First-principles data

With optB88-vdW//rev-vdW-DF2, we obtain for the reaction SiSiSi* → Si2* + Si* on Mo(110) (remark: not checked against measurements) a reaction energy (each species adsorbed separately) of -0.22 eV.
With HSE06 on r²SCAN geometries, we obtain for an In atom (bonded to 6 O; 3.62 Å from the defect) at interstitial H (charge -1; as H on metal; nearest metals Ga at 1.7 Å, Zn at 1.8 Å, Ga at 2.5 Å, In at 2.9 Å and In at 3.2 Å) in amorphous phase of InGaZnO4 (3 K/ps quench) (remark: such values missed their lab check, which had only other elements; a learned potential made the glass; usually not the lowest form at this charge) a quadrupole coupling C_Q of ¹¹⁵In of -244 MHz.
Calculations on the complex formed by an O interstitial and a Hf atom occupying a Si lattice site (O_i–Hf_Si) in alpha-quartz silicon(IV) oxide (charge -1, spin 1/2, about C1 symmetry, nucleus: O with 1 Si at 1.79 Å, 1 Hf at 2.04 Å and 1 O at 2.05 Å, part of the defect and with the most spin) with DD-PBE0 on HSE06 geometries yield an isotropic ¹⁷O hyperfine coupling a of -38.2 MHz, an axial ¹⁷O hyperfine coupling b (A∥ = a + 2b) of -101 MHz, a quadrupole coupling eQVzz/h of ¹⁷O of -9.19 MHz and a net spin on the atom (in its Voronoi cell) of 0.603 electrons.
Calculations on cyclo[C(C(CH)(CH3))CHCHC(CH2)CHCH]* → cyclo[C(C(C)(CH3))CHCHC(CH2)CHCH]* + H* on Ru(10-11) with r²SCAN+rVV10//rev-vdW-DF2 (remark: the same calculation in rev-vdW-DF2 missed its lab check) yield an activation barrier from the adsorbed reactant of 0.38 eV.
Calculations on the gas-phase dissociation Hf(vinyl)4⁺ (rearranged) → Hf(vinyl)3 + C2H3⁺ with ωB97M-V//ωB97X-D3(BJ) (remark: not checked against measurements) yield a dissociation energy at 0 K of 6.59 eV.
With r²SCAN+rVV10, we obtain for the reaction MoCl5 → MoCl4* + Cl* at a full inhibitor layer of dichlorodimethylsilane (bound by SiMe2Cl2 → SiC2H6* + 2 Cl*; 2.0 per nm²), less one molecule per cell, on pristine W(110) (A = 1.48 nm² per cell) (remark: not checked against measurements; from a constrained structure, not a true saddle; the inhibitors move aside, over an unknown barrier) a transition-state energy (relative to the separated reactants) of -6.37 eV, an activation barrier (from the adsorbed state) of 0.28 eV and a shift of the transition-state energy by the inhibitor (inhibited less uninhibited surface, each at its best site) of 0.39 eV.
With RPBE//rev-vdW-DF2, we obtain for the reaction WO2Cl2* + Si* → WO2Cl* + SiCl* on Si-terminated tetragonal WSi2(112) (remark: the surface itself rearranges) an activation barrier from the separately adsorbed reactants of 0.70 eV.
With DD-r²SCAN, we obtain for an Y atom occupying a Hf lattice site (Y_Hf) in monoclinic hafnium(IV) oxide (space group #14) (net spin moment: 1 μB for charge 0, 0 μB for charge -1) (remark: the same atoms are lower as another defect; the host also self-traps holes; such values missed their lab check) a vertical photoionization energy (hole release from charge 0) of 2.35 eV.
With r²SCAN on r²SCAN+rVV10 geometries, we obtain for a surface O atom (bonded to 3 Zr, and to Hf of the adsorbate; 0.9 Å below the adsorbate-free surface's top heavy atom) beside the adsorbed product of the step O-H* + Hf(NEtMe)4 → O-Hf(NEtMe)3* + HNEtMe on ZrO2(-111) (monoclinic, hydroxylated, bridging OH at 4.5 nm⁻²) (at a coverage of 0.75/nm²) (remark: the product may have lower forms) a Bader charge of O (ground state) of -1.37 e and a Bader charge of O (with the core hole, counting its charge) of -0.84 e.
With r²SCAN-D4//ωB97X-D3(BJ), we obtain for the gas-phase dissociative ionization e⁻ + SbH2(vinyl) → SbH(vinyl)⁺ + H + 2 e⁻ (remark: not checked against measurements) a thermochemical threshold energy at 0 K of 10.52 eV.
With HSE06 on r²SCAN geometries, we obtain for an In atom (neighbours O at 2.11, 2.14, 2.16, 2.20, 2.22 and 2.40 Å; nearest metal In at 3.16 Å; 2.77 Å from the defect) at interstitial H (charge 0; as H on metal; nearest metals Zn at 1.7 Å, In at 2.7 Å, In at 2.7 Å, In at 2.8 Å and In at 3.0 Å) in amorphous In-Ga-Zn-O (In:Ga:Zn = 4:1:1) (remark: a learned potential made the glass; this form is never the stable one in HSE06) a net s spin on the atom (in its PAW sphere) of -0.002 electrons, a net p spin on the atom (in its PAW sphere) of -0.002 electrons and a net d spin on the atom (in its PAW sphere) of 0.001 electrons.
Calculations on wurtzite AlN with Ca on 25% of the cation sites and Si on 25% of the cation sites (stress-free, one quasi-random Al24Ca12Si12N48 cell) with LDA (remark: the same calculation in r2SCAN+rVV10 missed its lab check; functionals disagree widely) yield an electromechanical coupling kt² of 6.8 %.
With scalar-relativistic CCSD(T), we obtain for the isolated neutral Mn–Pd diatomic system (ΔE = E_pair − ΣE_atom, lowest electronic state identified) (remark: not checked against measurements) an interaction energy (0.3 Å apart) of 7496.4 eV, an interaction energy (0.35 Å apart) of 5034.7 eV, an interaction energy (0.4 Å apart) of 3506.2 eV, an interaction energy (0.45 Å apart) of 2512.0 eV, an interaction energy (0.5 Å apart) of 1850.2 eV and an interaction energy (0.6 Å apart) of 1012.6 eV.
With ωB97M-V//r²SCAN+rVV10, we obtain for the ligand transfer Cl* + CF3COOH → CF3COO* + HCl, which hands CF3COO to a top Cu atom (originally bonded to 3 Cl) on CuCl(110) (1.60 nm² cell) (remark: r2SCAN+rVV10 missed its lab check on barriers; a higher saddle may lie on the way; no saddle was found; the ligand ends on another atom; the whole slab distorted, so it may not be the real surface) an overall barrier (largest rise from any state to a later one, desorption included) of 1.50 eV.
With rev-vdW-DF2, we obtain for the reaction Ti(CH3CH(CH3)O)2(NH3)* → Ti(CH3CH(CH3)O)(NH3)* + CH3CH(CH3)O* on N/Ti-terminated TiN(100) (remark: this method puts whole depositions too far uphill) a reaction energy (each species adsorbed separately) of 1.45 eV.
Calculations on tantalum(III) nitride (TaN) (space group #187) (WC-type phase, compressed in the [0001] direction under uniaxial stress conditions) with r2SCAN yield a distance between the Ta-N neighbours that the load stretches most (at 0% compressive strain) of 2.226 Å, a distance between the Ta-N neighbours that the load stretches most (at 0.8% compressive strain) of 2.220 Å, a distance between the Ta-N neighbours that the load stretches most (at 2% compressive strain) of 2.212 Å, a distance between the Ta-N neighbours that the load stretches most (at 4% compressive strain) of 2.199 Å, a distance between the Ta-N neighbours that the load stretches most (at 6% compressive strain) of 2.186 Å and a distance between the Ta-N neighbours that the load stretches most (at 8% compressive strain) of 2.174 Å.